{"formula": "RbNi2Te2", "sg": "I4/mmm", "xc": "r2SCAN+rVV10", "remark": "the magnetic order is undecided", "net magnetic moment μ [μB per atom]": 0.30}